Simulation summary

We ran DFT (LDA) on orthorhombic BiAuCsRb (Ama2) and found that its volume is 37.8 Å³/atom.
When cubic Sc4CaSrO8 (F-43m) (+2.25% biaxial strain in the (110) plane, other dimensions held) is calculated with DFT-HSE06, the mean distance to the nearest neighbour is 2.175 Å, the shortest distance from Sr to its first shell of neighbours is 2.339 Å and the longest distance from Sr to its first shell of neighbours is 2.350 Å.
When tetragonal HgPt2Fe (P4/mmm) is calculated with PET-OMat-S (machine-learned potential) (remark: without LO-TO splitting), the highest zone-center phonon frequency is 243 cm-1.
When cubic PdFe4Zr (F-43m) is calculated with MACE-MPA-0 (machine-learned potential) (remark: without LO-TO splitting), the highest zone-center phonon frequency is 243 cm-1.